We ran ωB97M-V/SMD//B3LYP-D4 with 12 explicit outer waters on the aqueous [Pd(C$_{6}$H$_{4}$N$_{3}$)(H$_{2}$O)$_{3}$]⁺ ion (square planar, singlet, ligand bound by 1 ring N; ligand, in any protonation state: benzotriazole) and found that its total intrinsic atomic orbital charge on the outer waters is 0.32 e.
We ran B2GP-PLYP-D3(BJ)//ωB97X-D3(BJ) on the electron-attachment-induced fragmentation of vapor-phase PH$_{2}$Br into PHBr⁻ and neutral H (remark: not checked against measurements) and found that its thermochemical threshold energy at 0 K is 1.68 eV.
When the (223) symmetrical tilt grain boundary with a Σ17 misorientation about [1$\bar{1}$0] in face-centred cubic silver is calculated with RPBE (remark: the same calculation in r2SCAN missed its lab check; a lower structure may exist), the grain boundary energy is 0.312 J/m².
We ran HSE06 on polar orthorhombic (Pca21) ZrO2 with Yb on 18.8% of the cation sites and compensating vacancies on 4.69% of the O sites (stress-free, one quasi-random Zr26Yb6O61 cell, single domain, axis 1 the long one and 3 along the polarization as counted from fluorite) (remark: not checked against measurements; the polar phase is strongly distorted) and found that its piezoelectric constant d31 is 2.2 pm/V, its piezoelectric constant d32 is -3.2 pm/V, its piezoelectric constant d15 is 2.5 pm/V and its piezoelectric constant d24 is 7.8 pm/V.
When a Zn atom (bonded to 5 O; 3.53 Å from the defect) at an O vacancy holding one H (charge -1; as H on metal; the missing O was bonded to 3 In and 1 Ga; nearest metals Ga at 1.5 Å, Zn at 1.9 Å, Ga at 2.2 Å, Zn at 3.2 Å and Ga at 3.3 Å) in amorphous form of InGaZnO$_{4}$ is calculated with LAK on r2SCAN geometries (remark: such values missed their lab check; a learned potential made the glass; metals trap two of the electrons, and in HSE06 such forms are almost never as stable as charge +1), the quadrupole coupling C_Q of ⁶⁷Zn is 28.9 MHz.
We ran LAK + a Boltzmann-Landauer line model on a polycrystalline CsCl-type NiAl interconnect line with a 1 nm nonconducting liner (trench twice as deep as wide, 295 K, diffuse walls, grain length a third of the conductor's width) (remark: not checked against measurements; some of the line model's inputs missed their lab checks; the grain boundaries' resistance may not be converged; the grain boundaries' resistance may depend on the cell) and found that its resistance per length (12 nm wide trench) is 1550 Ω/μm.
When the reaction Ru(C2H5)Cp(CO)* → Ru(C2H5)(CO)* + (Cp)* on Ru(10-11) is calculated with rev-vdW-DF2 (remark: this method missed its lab check; a bond is so stretched that an adsorbate may be little more than its pieces; the barrier may be far too high, as the path may not begin at the reactant's lowest pose; the path may not begin at the reactant's pose), the activation barrier from the adsorbed reactant is 0.91 eV.
We ran rev-vdW-DF2 on copper replacing one aluminum atom in the outermost layer of the (110) surface of CoAl terminated by aluminum and cobalt and found that its height of Cu above the clean surface's top atoms is -0.06 Å, its displacement of Cu from the lattice site is 0.06 Å, its distance from Cu to the nearest Co is 2.47 Å, its distance from Cu to the nearest Al is 2.78 Å, its Bader charge of Cu is -0.16 e and its largest displacement of a host atom is 0.06 Å.